Compound, Method, Remark, Result
Ir3Si on amorphous HfO2, r2SCAN with HSE06 band edges, a learned potential made the glass; doubtful, φ_Bp 3.24 eV
P-421c Pd4Se(100) on P-3m1 CaZn2P2(10-11), r2SCAN+rVV10 with HSE06 band edges, this method failed a lab check: a barrier's change between two metals on one substrate, φ_Bn 0.964 eV; φ_Bp 0.533 eV
film of cobalt(0001) on hafnium silicate (100), r2SCAN+rVV10, this method failed a lab check: a work of adhesion's change between two substrates, "ideal work of separation 1.01 J/m²; min(W_sep, 2γ_metal) 1.01 J/m²; equilibrium wetting angle θ_eq 127 degrees"
trigonal MgAl2C2(10-11) on α-SeO2(100), r2SCAN+rVV10, -, ideal work of separation 1.10 J/m²; shortest nearest-neighbor distance across the interface 1.82 Å; interface dipole potential -1.89 eV